{"formula": "In3S4", "sg": "I41/amd", "case": "vanadium-on-In substitution (6-fold site), 1/12 substitution", "xc": "SevenNet-l3i5 (machine-learned potential)", "remark": "doubtful", "substitution energy [eV]": -0.75}